Calculated properties

compound & space group & system & functional & phonon thermal conductivity [W/(m·K)] & lattice thermal conductivity κl in the absence of isotopic disorder [W/(m·K)] & κ_lat (grain size 100 nm) [W/(m·K)] & thermal diffusivity of the lattice [mm²/s] & volumetric specific heat at constant volume [MJ/(m³ K)] & heat-capacity-weighted relative anharmonic linewidth (% of phonon frequency) \\
\hline
TaAg3Se3S & No. 160 & 300 K & r2SCAN+rVV10 & 1.6 & 1.6 & 1.0 & 1.2 & 1.38 & 3.1 \\